First-principles data

Q: What does r2SCAN meta-GGA give for Al2 Ba3 Zn4 (#12)?
A: The ε″ (interband, 3 eV) is 12 and the ε″ (interband, 5 eV) is 4.5.

Q: What does r2SCAN+rVV10 give for Cl3 La4 Se2 (#164)?
A: The E_f is -2.27 eV per atom.